Simulation summary

[HSE06-D3(BJ)//r²SCAN+rVV10] HfO₂(-111) (monoclinic, hydroxylated, terminal OH 2.3/nm², bridging OH 2.3/nm²), reaction Mo(CO)6 → MoC6O6* (in which the surface's O-H bond parts), 1.31 nm² of surface per supercell (remark: r2SCAN+rVV10 missed its lab check on barriers): activation barrier (from the adsorbed state) = 0.68 eV, transition-state energy (relative to the separated reactants) = -0.30 eV